First-principles data

Q: What does DFT (PBEsol) give for Cs2BaPtO4 (space group I-4m2, tetragonal)?
A: The enthalpy of formation is -1.40 eV/atom.